Simulation summary

Mo((CH3)3CN)2Cl2 adsorbed on Mo(110) precovered with 6.8 N per nm², A = 1.75 nm² by rev-vdW-DF2 (remark: the surface itself rearranges; the layer rearranges into a higher form than its reference, and a lower one may exist; it may split as it lands) => total net Bader charge summed over the adsorbate atoms -1.40 e, work function shift upon adsorption -0.73 eV, highest adsorbate normal-mode frequency (harmonic approximation) 3057 cm-1
BCl3 adsorbed on amorphous SiO2 with 2.1 OSiMe3 and 2.1 OH per nm², coverage 0.69 per nm², intact by r²SCAN+rVV10 (remark: distant slab atoms move, so it may depend on the cell's size; one small patch, and a learned potential made the glass; the surface is metastable, as it has a lower form; at best metastable, as a reacted form is lower in r2SCAN+rVV10) => q_ads (Bader, net) -0.02 e, vacuum level shift upon adsorption 0.27 eV
Mo(NH3)(OH)(ads) on β-Mo2N(001) (Mo/N-term.) by rev-vdW-DF2 => total net Bader charge summed over the adsorbate atoms 0.01 e, work function change upon adsorption at one adsorbate per 1.08 nm² -0.97 eV, highest adsorbate normal-mode frequency (harmonic approximation) 3557 cm-1
CCHC(C)CHO adsorbed on the Ru (10-11) facet by rev-vdW-DF2 => total net Bader charge summed over the adsorbate atoms -1.39 e, work function change upon adsorption at one adsorbate per 0.93 nm² -0.46 eV, highest adsorbate normal-mode frequency (harmonic approximation) 3030 cm-1
Co(CH2CHCH2)(CO) adsorbed on Co(0001) by rev-vdW-DF2 => total net Bader charge summed over the adsorbate atoms -0.74 e, work function change upon adsorption at one adsorbate per 0.85 nm² -0.63 eV, highest adsorbate normal-mode frequency (harmonic approximation) 3070 cm-1
CHNH2 adsorbed on Ni(111) by rev-vdW-DF2 => total net Bader charge summed over the adsorbate atoms -0.22 e, work function change upon adsorption at one adsorbate per 0.85 nm² -0.98 eV, highest adsorbate normal-mode frequency (harmonic approximation) 3387 cm-1
PhSH adsorbed on 4H-SiC(0001), with one OH on each top Si atom, coverage 1.02 per nm², intact by r²SCAN+rVV10 (remark: an idealized termination) => q_ads (Bader, net) 0.05 e, vacuum level shift upon adsorption 0.02 eV
CH3NCH* on Al/Ni-terminated NiAl(110) by rev-vdW-DF2 => total net Bader charge summed over the adsorbate atoms -1.09 e, work function change upon adsorption at one adsorbate per 0.94 nm² -0.69 eV, highest adsorbate normal-mode frequency (harmonic approximation) 3008 cm-1
atomic Cl adsorbed on fluorinated anatase TiO2(001), with 4.7 terminal F per nm², coverage of 0.78 nm⁻² by r²SCAN+rVV10 (remark: distant slab atoms move, so it may depend on the cell's size; the real surface's reconstruction is left out) => q_ads (Bader, net) -0.26 e, vacuum level shift upon adsorption -0.11 eV, modulus of the adsorbate's Hirshfeld-projected spin magnetic moment 0.49 Bohr magnetons
ZnEt2 adsorbed on bare Cu(100), undissociated, 0.99 molecules/nm² by r²SCAN+rVV10 => q_ads (Bader, net) -0.10 e, Δφ upon adsorption -0.55 eV
adsorbed CH3O on Si-terminated tetragonal MoSi2(112) by rev-vdW-DF2 => total net Bader charge summed over the adsorbate atoms -0.81 e, work function change upon adsorption at one adsorbate per 1.24 nm² -0.14 eV, highest adsorbate normal-mode frequency (harmonic approximation) 3017 cm-1
ZrCl4 adsorbed on freestanding monolayer h-BN, undissociated, 0.74 molecules/nm² by r²SCAN+rVV10 => q_ads (Bader, net) 0.00 e, vacuum level shift upon adsorption 0.06 eV
SiHI2/Si-terminated NbSi2(10-12) with an Br precoverage of 6.5 nm⁻², A = 1.53 nm² by rev-vdW-DF2 (remark: the surface itself rearranges; the layer rearranges into a higher form than its reference, and a lower one may exist) => total net Bader charge summed over the adsorbate atoms -0.11 e, work function shift upon adsorption 0.10 eV, highest adsorbate normal-mode frequency (harmonic approximation) 2159 cm-1
acac adsorbed on Si-terminated CoSi2(111) precovered with 4.0 Si per nm², 1.49 nm² cell, acac: acetylacetonate by rev-vdW-DF2 (remark: the surface itself rearranges) => total net Bader charge summed over the adsorbate atoms -0.93 e, work function shift upon adsorption -0.63 eV, highest adsorbate normal-mode frequency (harmonic approximation) 3124 cm-1
atomic Al adsorbed on Al/Sc-terminated Al3Sc(111) precovered with 13.8 Al per nm², 1.16 nm² cell by rev-vdW-DF2 => total net Bader charge summed over the adsorbate atoms 0.22 e, work function shift upon adsorption 0.03 eV, highest adsorbate normal-mode frequency (harmonic approximation) 214 cm-1
clean monoclinic ZrO2(-111) substrate after C2H6 adsorption, undissociated, 0.75 molecules/nm² by r²SCAN+rVV10 => q_ads (Bader, net) 0.01 e, vacuum level shift upon adsorption -0.24 eV
N2 on Rh(111) with 11.9 preadsorbed F atoms per nm², A = 1.01 nm² by rev-vdW-DF2 => total net Bader charge summed over the adsorbate atoms 0.06 e, work function shift upon adsorption -0.21 eV, highest adsorbate normal-mode frequency (harmonic approximation) 2286 cm-1
CH2 adsorbed on Ir(211) by rev-vdW-DF2 => total net Bader charge summed over the adsorbate atoms -0.22 e, work function change upon adsorption at one adsorbate per 1.09 nm² -0.15 eV, highest adsorbate normal-mode frequency (harmonic approximation) 3008 cm-1
TiCl4/ZrN(100), clean surface, undissociated, 0.73 molecules/nm² by r²SCAN+rVV10 => q_ads (Bader, net) -1.34 e, Δφ upon adsorption 1.30 eV, modulus of the adsorbate's Hirshfeld-projected spin magnetic moment 0.98 Bohr magnetons
SiH3(NiPr2) on fluorinated m-HfO2(-111), surface F density 18.3 × 10¹⁴ cm⁻², undissociated, 0.76 molecules/nm² by r²SCAN+rVV10 (remark: the surface is metastable, as it has a lower form; a bond of the surface opens) => q_ads (Bader, net) 0.16 e, vacuum level shift upon adsorption -0.71 eV
CCN on the silicon-terminated PtSi(011) surface, Miller index referred to axes b < a < c by rev-vdW-DF2 => total net Bader charge summed over the adsorbate atoms -1.88 e, work function change upon adsorption at one adsorbate per 1.58 nm² 0.46 eV, highest adsorbate normal-mode frequency (harmonic approximation) 1782 cm-1
SiMe3Cl adsorbed on amorphous InGaZnO4 with 6.9 OH per nm², undissociated, 0.86 molecules/nm² by r²SCAN+rVV10 (remark: partly dissociated, with a bond stretched by over 18%; one small patch, and a learned potential made the glass; the surface is metastable, as it has a lower form; at best metastable, as a reacted form is lower in r2SCAN+rVV10) => q_ads (Bader, net) 0.07 e, vacuum level shift upon adsorption 0.47 eV
SiH3(NiPr2) adsorbate on hydroxylated hexagonal wurtzite ZnO(10-10) with surface densities of 3.0 nm⁻² terminal OH, 3.0 nm⁻² bridging OH and 3.0 nm⁻² H2O, undissociated, 0.75 molecules/nm² by r²SCAN+rVV10 (remark: at best metastable, as a reacted form is lower in r2SCAN+rVV10) => q_ads (Bader, net) 0.04 e, vacuum level shift upon adsorption -0.19 eV
Si(100)-(2×1) with one H on each dimer atom and adsorbed C2H6, undissociated, 0.85 molecules/nm² by r²SCAN+rVV10 => q_ads (Bader, net) -0.01 e, vacuum level shift upon adsorption -0.05 eV